Calculated properties

Q: What does PBEsol give for La₆GeTe₃S₂ [C2/m, #12] (-1.2% uniaxial strain parallel to [010])?
A: The volume is 29.2 Å3/atom.

Task: estimate the r2SCAN+rVV10 result for CSe₂ [Cmce, #64].
Answer: volume 28.2 Å3/atom

Task: estimate the HSE06+D3 result for C₈H₈O₂Te₂ [P1̄, #2] ((001)-plane biaxial strain: +1%).
Answer: volume 12.6 Å3/atom

Task: estimate the LDA result for Zr₂S [P6₃/mmc, #194].
Answer: volume 19.3 Å3/atom